| formula | space group | functional | energy of mixing from Ga5N2As3 and Ga5N2Sb3 in the C2 structure [meV/atom] |
|---|---|---|---|
| Ga5N2Sb2As | C2 | DFT-PBEsol | 17.79 |